Calculated properties

copper cluster containing 5 atoms, supported on titanium(0001), best structure from the search, no reaction with the substrate by RPBE (remark: the same calculation in r2SCAN+rVV10 missed its lab check; a larger cell may hold a lower, longer shape; the slab's magnetism may be an artefact) → energy gain per atom on clustering of isolated adatoms (positive if clustering is favorable) 0.18 eV, energy cost of splitting off one atom as an isolated adatom 0.20 eV, excess energy per atom relative to the bulk metal -0.18 eV, binding energy per atom relative to free atoms (positive = bound) 3.21 eV, fragmentation energy into adsorbed clusters of 3 and 2 atoms 0.23 eV
a-In-Ga-Zn-O (In:Ga:Zn = 4:1:1) containing an F_i defect, site of a twofold-coordinated fluoride anion at charge -1, F–In distances of 2.11 and 2.18 Å, Fermi energy at the conduction band edge, with respect to ½F2 by DD-PBE0 (remark: a learned potential made the glass; not checked against measurements; one site in one model) → defect formation energy E^f[X^q] for q = -1 -3.55 eV
HfO2/SiO2 on Si(110), Si dangling bond (backed by three Si, a centre of the Pb family) near the interface, 0.8 Å into the Si from interface 1, the upper (110) face of Si against SiO2 by DFT-HSE06 (remark: one site in one model; this method failed its lab check) → 0/-1 CTL with respect to the VBM of Si 0.90 eV, (0/-1) charge transition level below the CBM of Si 0.23 eV, Fermi level above the amorphous SiO2 VBM at which charge states 0 and -1 have equal formation energy 4.44 eV, trap level (0/-1) below EC of a-SiO2 3.03 eV, Fermi level above the amorphous HfO2 VBM at which charge states 0 and -1 have equal formation energy 3.75 eV, trap level (0/-1) below EC of a-HfO2 1.80 eV
thermal-mode ALD of CoAl, step 1 Co(CH2CHCH2)(CO)3, step 2 AlH(CH3)2, on the CoAl(110) growth surface with both Al and Co in the terminating layer, doses: 10 Pa for 2 s then 100 Pa for 10 s, with 5 s purges by a mean-field microkinetic model on r²SCAN+rVV10//rev-vdW-DF2 (worse than guessing on published processes) (remark: this model missed its lab check; growth from the precursor alone may be false; the model has no sink for the precursor's carbon, so any that stays limits growth; the slab's lower magnetic state isn't used; no growth of CoAl, with solid C favoured; that may be false, as this functional puts deposition too far uphill; the co-reactant alone keeps depositing its own metal; not yet steady) → net Al loading per cycle at T = 200 °C 0.34 atoms/nm², net Co loading per cycle at T = 200 °C 0.11 atoms/nm²
cubic diamond (carbon), magnesium on a lattice site, charge -1, spin 1/2, about C3v symmetry, nucleus: C with 4 C at 1.52 to 1.55 Å, 2.29 Å from the atom with the most spin, mean of 3 alike by r²SCAN on HSE06 geometries (remark: in a test radical the isotropic part was over 25% off the all-electron value) → ¹³C Fermi contact term a 36.4 MHz, b(¹³C) (where A∥ = a + 2b) 5.67 MHz
orthorhombic Al2CoY (Cmcm), relaxed using the r2SCAN functional, a the shortest axis and b the longest by DFT-r2SCAN → ballistic conductance per unit area across the (001) plane 0.554 ×10¹⁵ S/m², ballistic conductance per unit area across the (100) plane 0.636 ×10¹⁵ S/m², ballistic conductance per unit area across the (010) plane 0.395 ×10¹⁵ S/m², ballistic conductance per unit area across the (110) plane 0.617 ×10¹⁵ S/m², ballistic conductance per unit area across the (101) plane 0.627 ×10¹⁵ S/m², ballistic conductance per unit area across the (011) plane 0.533 ×10¹⁵ S/m²
orthorhombic IrLiB (Fddd), relaxed using the r2SCAN functional, a the shortest axis and c the longest by HSE06 + Boltzmann transport with a constant mean free path (remark: not checked against measurements) → transverse orbital magnetoresistance Δρ/ρ at Bλ = 100 T nm (averaged over three axes) 1.5 %, transverse orbital magnetoresistance Δρ/ρ at Bλ = 1000 T nm (averaged over three axes) 67 %, orbital contribution to the longitudinal magnetoresistance at Bλ = 100 T nm, averaged over x, y and z 0.52 %, orbital contribution to the longitudinal magnetoresistance at Bλ = 1000 T nm, averaged over x, y and z 9.1 %
a-GaZnO (Ga:Zn = 2:1), O atom (bonded to 3 Ga and 1 Zn; to 3 Ga without the defect; 2.61 Å from the defect) at an O vacancy holding one H (charge +1; as H on metal; the missing O was bonded to 2 Ga and 1 Zn; nearest metals Ga at 1.8 Å, Zn at 2.0 Å, Ga at 2.5 Å, Zn at 3.1 Å and Ga at 3.3 Å) by HSE06 on r²SCAN geometries (remark: such values missed their lab check; a learned potential made the glass) → ¹⁷O C_Q 3.33 MHz